{"formula": "dehydrated a-SiO2 (1.4 free OH nm⁻², strained and exposed Si)", "case": "reaction Ru(tmm)(CO)3 → Ru(tmm)(CO)2* + CO (Ru(tmm)(CO)3 = tricarbonyl(trimethylenemethane)ruthenium), 1.45 nm² supercell", "xc": "HSE06-D3(BJ)//r2SCAN+rVV10", "remark": "r2SCAN+rVV10 missed its lab check on barriers; a lower path may exist; one patch of a glass that a learned potential made; the slab has a lower form", "ETS − EIS, with the adsorbed state as initial state (IS) [eV]": 1.92, "apparent activation energy relative to the separated reactants [eV]": 1.15}